- gas-phase dissociative electron attachment e⁻ + MnCp(CO)(NCMe) → MnCp(CO)⁻ + MeCN, NCMe: acetonitrile: PBE0-D3(BJ)//ωB97X-D3(BJ) (remark: not checked against measurements; a ground state's spin is unsure) thermodynamic threshold energy at 0 K -0.04 eV
- gas-phase dissociative electron attachment e⁻ + TiCl3(hfac) → TiCl2(hfac) + Cl⁻, hfac: hexafluoroacetylacetonato: r2SCAN-D4//ωB97X-D3(BJ) (remark: not checked against measurements) thermodynamic threshold energy at 0 K -0.47 eV
- electron ionization of gaseous Cr(CO)4(OH2) with neutral loss of Cr(CO)3(OH2) to leave CO⁺ and 2 free electrons: PBE0-D3(BJ)//ωB97X-D3(BJ) (remark: not checked against measurements) thermodynamic threshold energy at 0 K 15.63 eV
- gas-phase dissociative ionization e⁻ + SnH(NMe2)2 → SnH(NMe2) + NMe2⁺ (rearranged) + 2 e⁻: B2GP-PLYP-D3(BJ)//ωB97X-D3(BJ) (remark: not checked against measurements) thermodynamic threshold energy at 0 K 6.70 eV